Simulation summary

We ran r2SCAN on interstitial N in zinc-blende AlP in F-43m (remark: this charge state isn't settled) and found that its Bader charge of the N atom (defect charge +1) is -2.26 e.